DFT results

Within DFT-r2SCAN, Zr2SiN4 [Fd-3m] is found to have a Poisson's ratio (Voigt–Reuss–Hill average) of 0.253, a speed of sound (longitudinal, polycrystalline) of 8.984 km/s, a transverse sound velocity vt of the polycrystalline aggregate of 5.168 km/s and a Debye temperature (elastic) of 750.2 K.

CuAsF4 [Cmmm] (at 12 GPa) was studied in RPBE, where its near-Fermi-level density of states (DOS, window half-width ≈ 0.2 eV) equals 0.595 states/eV per atom and its largest on-site spin moment equals 0.001 μ_B.